{"compound": "O vacancy in the vicinity of the a-SiO2/a-HfO2 interface", "system": "0.8 Å into the amorphous SiO2 from interface 1", "method": "DFT-r2SCAN", "remark": "one site in one model; a nearby site is lower; a lower state of another sort isn't counted; the same calculation in HSE06 missed its lab check", "defect level (+2/0) above E_V of a-HfO2 [eV]": 1.19}
{"compound": "H-decorated O vacancy near the interface of amorphous HfO2 on amorphous Al2O3", "system": "1.9 Å into the amorphous HfO2 from interface 1", "method": "DFT-r2SCAN", "remark": "one site in one model; a metastable level in HSE06; the passivant doesn't stay bonded at the defect; a nearby site is lower; a lower state of another sort isn't counted; includes a wider rearrangement of the stack; its depth differs with its charge; the same calculation in HSE06 missed its lab check", "defect level (+3/+2) above E_V of a-HfO2 [eV]": 3.96, "defect level (+2/+1) above E_V of a-HfO2 [eV]": 0.04}